Calculated properties

[HSE06 on r2SCAN geometries] amorphous InGaZnO₄ with a low mass density of 5.53 g cm⁻³, O atom (bonded to 2 In, 1 Ga and 1 Zn; 2.57 Å from the defect) at an O vacancy holding one H (charge +1; as H on metal; the missing O was bonded to 2 In, 1 Ga and 1 Zn; nearest metals Ga at 1.8 Å, In at 2.2 Å, In at 2.6 Å, Zn at 3.6 Å and Zn at 3.7 Å) (remark: such values missed their lab check; a learned potential made the glass; includes a lasting rearrangement of the glass): quadrupole coupling C_Q of ¹⁷O = 3.61 MHz